DFT results

PBEsol predicts that Pd5Ta in Cmmm, No. 65 (+0.8% equibiaxial strain in (010)) (remark: without LO-TO splitting) has an ω_max(Γ) of 216 cm-1.